{"formula": "BiMg3Al5Te9", "sg": "P1", "xc": "r²SCAN+rVV10", "incompressibility [GPa]": 32}